Computed values

Calculations on Rb5TlSe4 [Pmmn] with r2SCAN+rVV10 yield a calculated direct band gap of 1.67 eV.
Calculations on Ni15PdSi8O32 [C2/m] with r2SCAN+U (remark: the magnetic order is undecided) yield a net spin moment of 0.07 Bohr magnetons per atom.
Calculations on interstitial N in Hf7SiO16 [P1] with r²SCAN yield a binding energy Eb of one inserted N atom of -4.00 eV, a ΔV on adding one N atom of 4.5 Å3 and a total magnetic moment of the cell with one extra N atom relative to the pristine cell of 1 μB.
With r2SCAN+rVV10, we obtain for Ga8Sb7N [F-43m] a modulus of rigidity (G) of 24 GPa and a modulus of elasticity of 64 GPa.
Calculations on Rb2TaNiSe4 [C2/c] with r2SCAN+rVV10 yield an E_f of -1.07 eV per atom.
With r2SCAN+rVV10, we obtain for BaAg [P63/mmc] a mass density of 4.98 g/cm³ and an E_coh per atom of 2.90 eV per atom. Experiment gives BaAg (FeB type, Pnma) a density of 5.68 g/cm³ (X-ray diffraction).
Calculations on the (001) face of AcNbO4 [I41/a] with HSE06, as a correction to r2SCAN+rVV10 yield an IP_HSE06 of 7.82 eV and an EA (HSE06, most stable surface) of 1.79 eV.
Calculations on Mn7Fe [P4/mmm] with r²SCAN (remark: 61% if the elements aren't told apart) yield a percentage of total facet area from the dominant form in the equilibrium morphology of 39 %.
Calculations on Sc4NiTe [P21/m] with r²SCAN (remark: the magnetic order is undecided) yield a maximum local magnetic moment of 0.24 μB, a Js of 0.00 T, a spin polarization ratio at the Fermi energy (absolute value) of 0.00 % and a lowest energy among non-FM spin configurations, referenced to FM of -3 meV per magnetic atom.
Calculations on ordered Mg0.25Zn0.75O [Pmc21] with HSE06 yield a net spin moment of 0.00 Bohr magnetons per atom.
With derived from HSE06, and from the study of doping limits (r2SCAN, against HSE06's band edges), we obtain for Cd2SnGeP4 [I-4] a Fermi energy range ΔEF between the two doping limits of 1.39 eV.
With r²SCAN, we obtain for the (110) face of Ba4Sb2O [I4mm] a surface energy γ of 0.48 J/m².
With r²SCAN, we obtain for ScGe [Pnma] an average energy of a set of vacancies of 1.77 eV.
Calculations on Ta5Mo4Mn [P4/mmm] with r²SCAN yield a mean atomic volume of 16.2 Å^3/atom.
Calculations on the (01-12) face of Ag6TcF12 [R-3] with r²SCAN yield a work function Φ of 6.40 eV.
Calculations on MnIn3Al8Sb12 [P1] with r2SCAN+rVV10 yield an E_f of -0.19 eV per atom.